First-principles data

LDA predicts that Mg3BN3 (space group P4/mmm) (+0.75% biaxial strain in the (100) plane) has an energy relative to the unstrained cell of 1.143 meV/atom and a mean in-plane stress, positive in tension of 2.450 GPa. rigid-ion Morse (force field) gives 2H-CuAlO2 (space group P63/mmc) (+0.8% uniaxial strain along [11-20]) an energy relative to the unstrained cell of 0.466 meV/atom and a uniaxial stress, positive in tension of 1.907 GPa. MACE-MPA-0 (machine-learned potential) predicts that Zn2V3MnO8 (space group R-3m) (-1.5% biaxial strain in the (0001) plane) has an energy relative to the unstrained cell of 4.138 meV/atom and a mean in-plane stress, positive in tension of -3.968 GPa. PBEsol predicts that NaBa2O6At (space group Fm-3m) (uniaxially strained by -2.4% along [001]) has an energy relative to the unstrained cell of 4.274 meV/atom and a uniaxial stress, positive in tension of -3.684 GPa.